formula & space group & system & functional & remark & result \\
\hline
ruthenium iridium silicide (Ru$_{7}$IrSi$_{8}$) & Fmmm & neutral Ir on the Si site (IrSi) (next to 1 Ir, 7 Ru and 6 Si), calculated in a cell of 32 atoms & DFT-r2SCAN & - & mean outward shift of the defect site's first shell of neighbours 0.024 Å; largest shift of a host atom 0.087 Å \\
ZrPtIn intermetallic & F-43m & neutral Pt monovacancy (VPt), calculated in a cell of 24 atoms & DFT-r2SCAN & - & mean outward shift of the defect site's first shell of neighbours 0.080 Å; largest shift of a host atom 0.176 Å \\
rubidium iridium oxide (Rb$_{4}$IrO$_{4}$) & C2/m & neutral Rb monovacancy (VRb) (4-fold site), calculated in a cell of 36 atoms & DFT-r2SCAN & - & mean outward shift of the defect site's first shell of neighbours 0.134 Å; largest shift of a host atom 0.335 Å \\
Hf$_{3}$RhCo$_{2}$ intermetallic & P4/mmm & neutral Co monovacancy (VCo), calculated in a cell of 24 atoms & DFT-r2SCAN & - & mean outward shift of the defect site's first shell of neighbours -0.037 Å; largest shift of a host atom 0.061 Å \\
Mo$_{2}$S$_{2}$SeTe & R3m & neutral Te on the Se site (TeSe), calculated in a cell of 24 atoms & r2SCAN+rVV10 & - & mean outward shift of the defect site's first shell of neighbours 0.048 Å; largest shift of a host atom 0.053 Å \\
yttrium zinc nitride (Y$_{4}$ZnN$_{3}$) & P6$_{3}$/mmc & neutral Y monovacancy (VY) (6-fold site), calculated in a cell of 48 atoms & DFT-r2SCAN & - & mean outward shift of the defect site's first shell of neighbours 0.218 Å; largest shift of a host atom 0.222 Å \\
ZrPtSe2Te2 & P-3m1 & neutral Te vacancy, 24-atom cell & r2SCAN+D3(BJ) & - & mean outward shift of the defect site's first shell of neighbours 0.089 Å; largest shift of a host atom 0.089 Å \\
SnGe$_{4}$Si$_{9}$ & R3m & neutral Si monovacancy (VSi) (site 5 of 9), calculated in a cell of 42 atoms & DFT-r2SCAN & - & mean outward shift of the defect site's first shell of neighbours -0.567 Å; largest shift of a host atom 2.000 Å \\
hafnium zirconium tantalum nitride (Hf$_{3}$Zr$_{3}$TaN$_{8}$) & R-3m & neutral Ta on the Zr site (TaZr), calculated in a cell of 30 atoms & DFT-r2SCAN & - & mean outward shift of the defect site's first shell of neighbours -0.047 Å; largest shift of a host atom 0.061 Å \\
VW3 & Fm-3m & neutral W-on-V antisite, 32-atom cell & DFT-r2SCAN & - & mean outward shift of the defect site's first shell of neighbours 0.016 Å; largest shift of a host atom 0.016 Å \\
ordered Mg$_{0.5}$Zn$_{0.5}$Se & Cm & neutral Mg on the Zn site (MgZn) (site 3 of 3), calculated in a cell of 24 atoms & DFT-r2SCAN & - & mean outward shift of the defect site's first shell of neighbours 0.076 Å; largest shift of a host atom 0.093 Å \\
strontium gold antimonide (Sr$_{2}$AuSb) & Fm-3m & neutral Sr monovacancy (VSr), calculated in a cell of 32 atoms & DFT-r2SCAN & - & mean outward shift of the defect site's first shell of neighbours 0.143 Å; largest shift of a host atom 0.233 Å \\
Nb2WAlC2 & P63mc & neutral C vacancy (next to 3 Nb and 3 W), 48-atom cell & DFT-r2SCAN & - & mean outward shift of the defect site's first shell of neighbours -0.035 Å; largest shift of a host atom 0.101 Å \\
Zr$_{5}$TiZn$_{6}$ intermetallic & Cmmm & neutral Ti on the Zn site (TiZn) (next to 1 Ti, 6 Zn and 7 Zr), calculated in a cell of 36 atoms & DFT-r2SCAN & doubtful: the result may have an error that comes from the set-up or the analysis & mean outward shift of the defect site's first shell of neighbours -0.019 Å \\
TaPd9Ga2 & P4/mmm & neutral Ga-on-Ta antisite, 48-atom cell & DFT-r2SCAN & - & mean outward shift of the defect site's first shell of neighbours -0.006 Å; largest shift of a host atom 0.239 Å \\
TaVMn intermetallic & Imma & neutral vanadium on the Ta site, calculated in a cell of 36 atoms & DFT-r2SCAN & doubtful & mean outward shift of the defect site's first shell of neighbours -0.017 Å; largest shift of a host atom 0.034 Å \\
Ga$_{6}$As$_{5}$Sb & P3m1 & neutral Ga monovacancy (VGa) (site 6 of 6), calculated in a cell of 36 atoms & DFT-r2SCAN & - & mean outward shift of the defect site's first shell of neighbours -0.184 Å; largest shift of a host atom 0.217 Å \\
Mg$_{3}$AgZn$_{8}$ intermetallic & P3m1 & neutral Mg monovacancy (VMg) (next to 4 Mg and 12 Zn), calculated in a cell of 36 atoms & DFT-r2SCAN & - & mean outward shift of the defect site's first shell of neighbours -0.035 Å; largest shift of a host atom 0.129 Å \\
Sn3GeSi10 & Cm & neutral Ge-on-Si antisite (site 2 of 10), 42-atom cell & DFT-r2SCAN & - & mean outward shift of the defect site's first shell of neighbours 0.038 Å; largest shift of a host atom 0.040 Å \\
Cd$_{7}$S$_{2}$Te$_{5}$ & R3m & neutral Cd monovacancy (VCd) (site 3 of 7), calculated in a cell of 42 atoms & DFT-r2SCAN & - & mean outward shift of the defect site's first shell of neighbours -0.292 Å; largest shift of a host atom 0.297 Å \\
ruthenium platinum palladium silicide (Ru$_{3}$PtPd$_{2}$Si$_{3}$) & Pm & neutral Ru on the Si site (RuSi) (site 3 of 3), calculated in a cell of 36 atoms & DFT-r2SCAN & - & mean outward shift of the defect site's first shell of neighbours 0.042 Å; largest shift of a host atom 0.982 Å \\
thallium lead hafnium selenide (Tl$_{2}$PbHfSe$_{4}$) & C2/c & neutral Pb on the Tl site (PbTl), calculated in a cell of 32 atoms & DFT-r2SCAN & - & mean outward shift of the defect site's first shell of neighbours -0.021 Å; largest shift of a host atom 0.127 Å \\
Mn3CuSn2S8 & R3m & neutral Cu-on-S antisite (4-fold site), 28-atom cell & DFT-PBEsol & - & mean outward shift of the defect site's first shell of neighbours 0.158 Å; largest shift of a host atom 0.412 Å \\
Cd$_{8}$S$_{2}$Se$_{5}$Te & Cm & neutral Se monovacancy (VSe) (site 5 of 5), calculated in a cell of 32 atoms & DFT-HSE06 & - & mean outward shift of the defect site's first shell of neighbours -0.232 Å; largest shift of a host atom 0.756 Å \\